Relaxed structures from a DFT study of interstitial Ti at the perfect screw dislocation in Si (Fd-3m)

They can include metastable forms and reference structures, such as a clean host or a free molecule. Learned potentials proposed many of the starting structures, and made any amorphous part.

The defect in the dipole's cell (Si576Ti, charge +1, net moment 1 μB), relaxed in r2SCAN:
577
Lattice="20.3435 -18.8596 1.9249 19.8426 18.8596 -1.9245 0 0 15.3992" pbc="T T T"
Si 28.889 9.818 -0.957
Si 13.284 8.966 -0.69
Si 26.655 9.078 -0.734
Si 13.279 6.61 -0.625
Si 15.505 9.77 -0.552
Si 24.411 13.011 -0.576
Si 17.763 5.878 -0.459
Si 24.436 5.929 -0.529
Si 19.973 9.041 -0.492
Si 22.195 9.846 -0.535
Si 15.507 12.127 -0.521
Si 22.189 12.204 -0.484
Si 19.982 6.684 -0.449
Si 17.724 12.932 -0.443
Si 17.791 3.524 -0.319
Si 17.705 15.287 -0.311
Si 19.914 16.106 -0.29
Si 13.57 -0.451 0.05
Si 15.735 0.366 -0.027
Si 39.073 0.39 0.001
Si 19.848 18.457 -0.044
Si 5.594 0.442 0.081
Si 28.775 0.536 0.299
Si 24.635 -3.51 0.401
Si 13.504 -2.809 0.36
Si 5.485 2.786 0.359
Si 34.532 3.477 0.388
Si 26.856 -2.703 0.549
Si 32.314 2.657 0.512
Si 11.319 -3.7 0.644
Si 7.717 3.507 0.609
Si 11.306 -6.018 0.718
Si 7.709 5.881 0.705
Si 29.146 -6.686 0.845
Si 30.014 6.675 0.842
Si 30.021 9.034 0.918
Si 9.054 -6.683 1.043
Si 9.925 9.009 0.975
Si 9.925 6.647 1.053
Si 31.375 -5.954 1.187
Si 27.753 3.682 1.229
Si 27.764 6.004 1.164
Si 12.163 9.745 1.2
Si 25.543 9.857 1.236
Si 31.385 -3.6 1.286
Si 14.409 5.847 1.349
Si 25.544 12.22 1.299
Si 6.762 -2.663 1.379
Si 12.204 2.679 1.352
Si 16.633 6.645 1.441
Si 23.321 6.71 1.406
Si 16.627 9.001 1.391
Si 23.318 9.067 1.373
Si 18.847 9.806 1.434
Si 14.385 12.902 1.396
Si 4.543 -3.485 1.5
Si 33.597 -2.813 1.531
Si 25.568 2.794 1.531
Si 14.425 3.488 1.495
Si 21.103 5.906 1.484
Si 18.839 12.161 1.477
Si 21.057 12.968 1.466
Si 10.286 -0.548 1.603
Si 18.914 2.738 1.641
Si 21.125 3.55 1.618
Si 21.029 15.322 1.607
Si 33.553 -0.463 1.805
Si 23.337 -0.38 1.926
Si 2.196 0.417 1.908
Si 12.405 0.355 1.885
Si 18.981 0.388 1.912
Si 25.504 0.436 1.859
Si 35.752 0.363 1.909
Si 16.777 -0.429 1.959
Si 6.674 -0.339 2.028
Si 19.163 -16.119 2.177
Si 21.373 -15.303 2.2
Si 21.275 -3.539 2.212
Si 16.83 -2.782 2.188
Si 21.348 -12.949 2.332
Si 19.086 -6.698 2.339
Si 14.618 -3.587 2.291
Si 23.485 -2.722 2.26
Si 35.67 2.707 2.258
Si 4.361 3.575 2.285
Si 16.884 -12.216 2.371
Si 23.566 -12.148 2.408
Si 16.875 -9.858 2.423
Si 23.563 -9.791 2.441
Si 19.097 -9.055 2.381
Si 14.631 -5.941 2.42
Si 21.304 -5.893 2.35
Si 14.661 -13.02 2.462
Si 25.787 -6.632 2.515
Si 10.154 -2.771 2.512
Si 31.157 3.494 2.548
Si 12.413 -9.087 2.621
Si 25.783 -8.987 2.579
Si 12.416 -6.738 2.63
Si 28.035 -3.506 2.583
Si 28.024 -5.872 2.703
Si 8.813 2.867 2.657
Si 31.155 5.858 2.691
Si 28.796 0.568 2.796
Si 8.709 0.562 2.932
Si 28.893 9.832 2.898
Si 7.934 -5.864 3.035
Si 11.059 5.847 3.046
Si 32.518 -6.768 3.119
Si 28.913 2.874 3.068
Si 26.657 6.73 3.143
Si 26.661 9.083 3.137
Si 7.946 -3.496 3.155
Si 30.262 -2.828 3.193
Si 11.061 3.481 3.186
Si 13.284 6.63 3.237
Si 13.279 8.992 3.175
Si 24.439 5.935 3.327
Si 15.506 9.775 3.303
Si 22.193 9.838 3.314
Si 15.502 12.131 3.332
Si 24.41 12.999 3.266
Si 34.721 -3.603 3.446
Si 17.757 5.87 3.39
Si 19.977 6.677 3.4
Si 19.972 9.033 3.357
Si 22.188 12.195 3.364
Si 17.719 12.938 3.412
Si 3.395 -2.718 3.484
Si 15.565 2.7 3.477
Si 17.781 3.514 3.529
Si 24.455 3.58 3.454
Si 17.695 15.294 3.545
Si 36.929 -2.788 3.556
Si 22.245 2.77 3.563
Si 19.906 16.108 3.567
Si 26.775 -0.335 3.734
Si 3.24 -0.378 3.823
Si 36.885 -0.435 3.796
Si 15.605 0.358 3.834
Si 22.29 0.42 3.836
Si 32.549 0.378 3.808
Si 39.088 0.387 3.843
Si 19.834 18.458 3.836
Si 13.38 -0.457 3.933
Si 20.101 -0.4 3.862
Si 5.405 0.437 3.901
Si 30.456 -0.593 3.952
Si 22.494 -16.093 4.101
Si 18.041 -15.339 4.135
Si 17.95 -3.567 4.128
Si 20.161 -2.752 4.107
Si 24.636 -3.486 4.244
Si 13.49 -2.801 4.21
Si 5.472 2.795 4.211
Si 34.534 3.497 4.241
Si 18.011 -12.983 4.275
Si 24.686 -12.931 4.336
Si 20.23 -12.176 4.266
Si 20.221 -9.819 4.308
Si 15.755 -6.723 4.332
Si 22.436 -6.656 4.3
Si 17.973 -5.921 4.257
Si 13.542 -12.235 4.432
Si 15.758 -9.079 4.363
Si 22.443 -9.015 4.351
Si 24.659 -5.849 4.394
Si 26.857 -2.662 4.36
Si 32.317 2.693 4.369
Si 26.909 -12.152 4.508
Si 13.54 -9.883 4.499
Si 26.908 -9.797 4.52
Si 11.258 -3.523 4.458
Si 7.657 3.685 4.496
Si 11.265 -5.897 4.554
Si 7.668 6.004 4.57
Si 29.143 -6.69 4.694
Si 30.02 6.661 4.682
Si 29.138 -9.048 4.767
Si 9.927 9.023 4.824
Si 30.021 9.023 4.762
Si 9.051 -6.664 4.901
Si 9.921 6.665 4.898
Si 31.395 -6.028 5.021
Si 27.798 5.912 5.017
Si 31.414 -3.707 5.102
Si 27.803 3.549 5.086
Si 12.154 9.774 5.075
Si 25.533 9.869 5.089
Si 6.773 -2.695 5.199
Si 12.214 2.648 5.23
Si 14.41 5.83 5.198
Si 16.629 8.998 5.241
Si 23.314 9.066 5.225
Si 25.533 12.224 5.155
Si 4.552 -3.503 5.339
Si 21.099 5.907 5.334
Si 16.632 6.639 5.293
Si 23.317 6.709 5.258
Si 18.851 9.804 5.283
Si 18.846 12.161 5.323
Si 14.382 12.907 5.254
Si 21.065 12.971 5.314
Si 33.596 -2.823 5.372
Si 25.584 2.792 5.378
Si 14.434 3.468 5.35
Si 8.69 0.532 5.454
Si 18.909 2.738 5.487
Si 21.12 3.552 5.465
Si 21.041 15.328 5.452
Si 33.649 -0.468 5.665
Si 6.571 -0.372 5.733
Si 18.973 0.387 5.737
Si 25.686 0.449 5.675
Si 16.782 -0.432 5.761
Si 23.462 -0.367 5.765
Si 2.197 0.416 5.81
Si 35.814 0.365 5.773
Si 12.3 0.324 5.88
Si 19.167 -16.122 6.025
Si 21.379 -15.312 6.048
Si 16.826 -2.782 6.028
Si 14.615 -3.591 6.136
Si 21.289 -3.527 6.064
Si 23.505 -2.709 6.114
Si 35.673 2.708 6.104
Si 4.358 3.575 6.141
Si 21.354 -12.956 6.18
Si 16.888 -12.206 6.223
Si 19.101 -9.046 6.233
Si 19.093 -6.69 6.192
Si 21.313 -5.883 6.202
Si 14.667 -13.006 6.32
Si 23.573 -12.153 6.258
Si 16.879 -9.849 6.274
Si 23.564 -9.796 6.29
Si 14.632 -5.945 6.261
Si 12.408 -9.083 6.442
Si 25.791 -9.014 6.422
Si 12.408 -6.727 6.431
Si 25.782 -6.651 6.358
Si 27.99 -3.498 6.407
Si 30.325 -0.556 6.407
Si 8.822 2.755 6.362
Si 31.147 3.501 6.409
Si 28.007 -5.866 6.542
Si 10.164 -2.882 6.505
Si 31.145 5.867 6.548
Si 28.89 9.817 6.743
Si 10.266 -0.576 6.783
Si 7.918 -5.861 6.894
Si 30.231 -2.849 6.925
Si 11.042 5.845 6.888
Si 32.501 -6.726 7.005
Si 7.917 -3.496 7.033
Si 28.934 2.805 6.995
Si 11.03 3.477 7.007
Si 26.657 6.719 6.962
Si 13.284 8.966 7.013
Si 26.659 9.07 6.969
Si 13.279 6.609 7.077
Si 15.504 9.771 7.15
Si 24.414 13.009 7.125
Si 17.766 5.876 7.242
Si 24.44 5.926 7.171
Si 19.976 9.039 7.209
Si 22.197 9.844 7.166
Si 15.506 12.129 7.18
Si 22.191 12.202 7.217
Si 34.71 -3.599 7.295
Si 3.416 -2.719 7.325
Si 15.583 2.705 7.336
Si 24.455 3.571 7.3
Si 19.983 6.683 7.252
Si 17.724 12.932 7.257
Si 36.918 -2.784 7.417
Si 22.242 2.767 7.405
Si 17.793 3.522 7.382
Si 17.703 15.287 7.387
Si 19.914 16.106 7.409
Si 32.37 0.376 7.522
Si 22.297 0.416 7.646
Si 3.374 -0.376 7.681
Si 20.088 -0.4 7.692
Si 36.863 -0.433 7.682
Si 26.71 -0.344 7.711
Si 15.736 0.364 7.674
Si 39.056 0.39 7.712
Si 28.846 0.577 7.728
Si 19.85 18.457 7.654
Si 13.571 -0.452 7.75
Si 5.598 0.442 7.781
Si 22.489 -16.09 7.962
Si 18.042 -15.336 7.983
Si 17.944 -3.561 7.975
Si 20.157 -2.75 7.953
Si 18.013 -12.981 8.122
Si 20.232 -12.177 8.112
Si 22.436 -6.659 8.149
Si 17.967 -5.917 8.107
Si 24.641 -3.497 8.096
Si 13.504 -2.81 8.06
Si 5.487 2.787 8.059
Si 34.525 3.487 8.083
Si 24.689 -12.929 8.195
Si 20.223 -9.821 8.156
Si 15.754 -9.075 8.214
Si 22.444 -9.017 8.199
Si 15.747 -6.719 8.183
Si 24.659 -5.857 8.241
Si 26.86 -2.675 8.235
Si 32.3 2.679 8.218
Si 13.532 -12.217 8.283
Si 13.526 -9.855 8.346
Si 11.319 -3.7 8.344
Si 7.718 3.509 8.309
Si 26.904 -12.129 8.406
Si 26.905 -9.778 8.397
Si 11.306 -6.019 8.418
Si 7.71 5.884 8.404
Si 29.125 -6.672 8.539
Si 30.015 6.671 8.541
Si 29.142 -9.038 8.619
Si 30.021 9.03 8.618
Si 9.055 -6.684 8.743
Si 9.923 9.016 8.671
Si 9.925 6.651 8.751
Si 31.34 -5.913 8.883
Si 27.768 3.645 8.921
Si 27.773 5.976 8.868
Si 12.157 9.763 8.889
Si 25.547 9.851 8.938
Si 31.348 -3.523 8.996
Si 14.411 5.843 9.046
Si 25.546 12.215 9.001
Si 6.764 -2.663 9.078
Si 12.205 2.678 9.051
Si 16.633 6.645 9.141
Si 23.325 6.708 9.107
Si 16.628 9.001 9.09
Si 23.32 9.065 9.074
Si 18.849 9.805 9.133
Si 14.38 12.913 9.09
Si 4.546 -3.487 9.2
Si 33.589 -2.809 9.228
Si 25.573 2.791 9.231
Si 14.426 3.486 9.194
Si 21.106 5.904 9.184
Si 18.842 12.16 9.175
Si 21.059 12.968 9.164
Ti 30.547 -0.673 9.265
Si 10.286 -0.548 9.304
Si 18.918 2.737 9.341
Si 21.13 3.548 9.317
Si 21.031 15.321 9.304
Si 33.471 -0.459 9.487
Si 23.367 -0.378 9.621
Si 2.197 0.418 9.606
Si 12.405 0.355 9.584
Si 18.989 0.387 9.608
Si 25.546 0.436 9.565
Si 35.702 0.382 9.612
Si 16.782 -0.43 9.657
Si 6.678 -0.339 9.727
Si 19.157 -16.119 9.879
Si 21.369 -15.304 9.901
Si 21.279 -3.537 9.912
Si 16.832 -2.783 9.887
Si 21.346 -12.949 10.032
Si 19.088 -6.697 10.038
Si 21.307 -5.891 10.05
Si 14.619 -3.587 9.991
Si 23.491 -2.722 9.96
Si 35.65 2.723 9.963
Si 4.361 3.576 9.984
Si 16.883 -12.214 10.071
Si 23.565 -12.148 10.108
Si 16.875 -9.856 10.122
Si 23.562 -9.79 10.14
Si 19.097 -9.054 10.08
Si 14.631 -5.942 10.12
Si 14.657 -13.012 10.162
Si 25.778 -6.631 10.215
Si 10.154 -2.772 10.212
Si 12.413 -9.089 10.321
Si 25.781 -8.986 10.278
Si 12.416 -6.74 10.33
Si 28.01 -3.5 10.276
Si 31.132 3.483 10.259
Si 28.013 -5.869 10.407
Si 8.814 2.869 10.355
Si 31.145 5.85 10.395
Si 8.711 0.563 10.632
Si 28.893 9.829 10.598
Si 7.935 -5.866 10.735
Si 11.059 5.849 10.744
Si 32.505 -6.74 10.809
Si 28.777 0.499 10.781
Si 28.897 2.823 10.785
Si 26.665 6.71 10.848
Si 26.664 9.07 10.839
Si 7.947 -3.497 10.854
Si 11.062 3.483 10.884
Si 13.284 6.633 10.928
Si 13.279 8.995 10.861
Si 30.192 -2.767 10.963
Si 24.441 5.931 11.028
Si 15.505 9.78 10.997
Si 22.193 9.838 11.013
Si 15.5 12.137 11.027
Si 24.409 13 10.964
Si 17.758 5.869 11.089
Si 19.978 6.677 11.098
Si 19.972 9.033 11.056
Si 22.188 12.196 11.063
Si 17.719 12.94 11.105
Si 34.716 -3.59 11.154
Si 3.397 -2.717 11.181
Si 15.565 2.699 11.176
Si 17.782 3.513 11.227
Si 24.459 3.577 11.155
Si 17.698 15.296 11.239
Si 36.928 -2.783 11.25
Si 22.248 2.768 11.263
Si 19.909 16.109 11.261
Si 3.243 -0.377 11.519
Si 26.726 -0.374 11.498
Si 36.871 -0.432 11.485
Si 15.606 0.357 11.532
Si 22.3 0.417 11.529
Si 39.081 0.389 11.529
Si 19.836 18.459 11.523
Si 13.381 -0.458 11.632
Si 20.107 -0.401 11.558
Si 5.408 0.438 11.597
Si 32.452 0.37 11.561
Si 22.494 -16.092 11.8
Si 18.032 -15.342 11.837
Si 17.951 -3.568 11.827
Si 20.162 -2.753 11.806
Si 24.626 -3.5 11.949
Si 13.49 -2.802 11.909
Si 5.473 2.796 11.909
Si 18.004 -12.985 11.975
Si 24.686 -12.93 12.035
Si 20.226 -12.18 11.966
Si 20.217 -9.823 12.008
Si 15.754 -6.725 12.032
Si 22.43 -6.663 12.001
Si 17.972 -5.923 11.957
Si 34.517 3.492 11.953
Si 13.534 -12.241 12.135
Si 15.755 -9.082 12.064
Si 22.44 -9.02 12.051
Si 24.652 -5.859 12.1
Si 26.848 -2.694 12.087
Si 30.342 -0.517 12.095
Si 32.289 2.698 12.088
Si 26.91 -12.15 12.207
Si 13.536 -9.887 12.2
Si 26.908 -9.795 12.22
Si 11.258 -3.525 12.159
Si 7.658 3.685 12.194
Si 11.265 -5.899 12.254
Si 7.669 6.004 12.269
Si 29.141 -6.686 12.394
Si 30.014 6.653 12.388
Si 29.138 -9.045 12.466
Si 9.929 9.023 12.522
Si 30.018 9.017 12.464
Si 9.051 -6.667 12.601
Si 9.922 6.665 12.595
Si 31.391 -6.011 12.713
Si 27.797 5.889 12.732
Si 31.418 -3.685 12.816
Si 27.804 3.516 12.817
Si 12.16 9.77 12.761
Si 25.532 9.871 12.784
Si 6.772 -2.695 12.899
Si 12.214 2.649 12.928
Si 14.409 5.834 12.894
Si 16.627 9 12.937
Si 23.314 9.067 12.924
Si 25.532 12.225 12.852
Si 14.386 12.91 12.949
Si 4.551 -3.503 13.038
Si 14.433 3.471 13.047
Si 21.098 5.907 13.032
Si 16.631 6.641 12.99
Si 23.316 6.71 12.956
Si 18.849 9.806 12.98
Si 18.844 12.163 13.021
Si 21.064 12.973 13.012
Si 33.604 -2.808 13.084
Si 25.576 2.782 13.085
Si 21.04 15.329 13.15
Si 8.69 0.533 13.153
Si 18.908 2.738 13.185
Si 21.12 3.552 13.163
Si 33.662 -0.455 13.378
Si 6.571 -0.371 13.432
Si 18.972 0.386 13.431
Si 25.647 0.437 13.407
Si 16.781 -0.432 13.459
Si 23.434 -0.375 13.479
Si 2.199 0.417 13.501
Si 35.828 0.367 13.464
Si 12.301 0.324 13.578
Si 19.165 -16.122 13.723
Si 21.377 -15.313 13.746
Si 16.824 -2.783 13.727
Si 14.614 -3.592 13.835
Si 21.283 -3.533 13.766
Si 23.498 -2.718 13.82
Si 35.677 2.706 13.805
Si 4.359 3.574 13.839
Si 21.352 -12.957 13.879
Si 16.881 -12.21 13.925
Si 19.097 -9.05 13.933
Si 19.088 -6.694 13.893
Si 21.308 -5.888 13.903
Si 14.658 -13.01 14.024
Si 23.571 -12.156 13.957
Si 16.875 -9.853 13.975
Si 23.562 -9.801 13.99
Si 14.63 -5.947 13.96
Si 12.406 -9.088 14.144
Si 25.789 -9.021 14.123
Si 12.407 -6.73 14.131
Si 25.78 -6.661 14.061
Si 28.003 -3.524 14.127
Si 8.821 2.755 14.062
Si 31.12 3.481 14.136
Si 10.163 -2.881 14.204
Si 28.008 -5.885 14.255
Si 31.135 5.852 14.252
Si 10.267 -0.576 14.482
Si 30.428 -0.637 14.545
Si 7.917 -5.861 14.593
Si 11.042 5.845 14.587
Si 32.51 -6.737 14.693
Si 7.916 -3.496 14.733
Si 30.254 -2.942 14.682
Si 11.03 3.478 14.706
Si 26.65 6.729 14.656
Si 28.913 2.75 14.756
Si 34.721 -3.596 15.004
Si 3.414 -2.718 15.024
Si 15.581 2.708 15.034
Si 24.449 3.573 15.001
Si 36.929 -2.784 15.111
Si 22.236 2.768 15.106
Si 32.453 0.33 15.295
Si 3.369 -0.375 15.379
Si 20.071 -0.402 15.394
Si 26.66 -0.381 15.424
Si 36.89 -0.435 15.371
Si 22.272 0.416 15.351
Si 22.49 -16.09 15.659
Si 18.044 -15.335 15.682
Si 17.94 -3.564 15.674
Si 20.151 -2.752 15.653
Si 18.013 -12.982 15.822
Si 20.231 -12.178 15.812
Si 22.433 -6.665 15.85
Si 17.963 -5.92 15.807
Si 24.688 -12.931 15.895
Si 20.221 -9.823 15.855
Si 15.75 -9.08 15.915
Si 22.442 -9.021 15.899
Si 15.744 -6.723 15.883
Si 24.655 -5.867 15.944
Si 13.524 -12.228 15.988
Si 13.522 -9.863 16.048
Si 26.904 -12.133 16.106
Si 26.906 -9.784 16.098
Si 29.143 -9.047 16.321
